Computed values

We ran r2SCAN on tetragonal La₂AgGa (P4/mmm, #123) and found that its real relative permittivity (n² − k²) at 633 nm is -7.5 and its imaginary relative permittivity (2nk) at 633 nm is 21.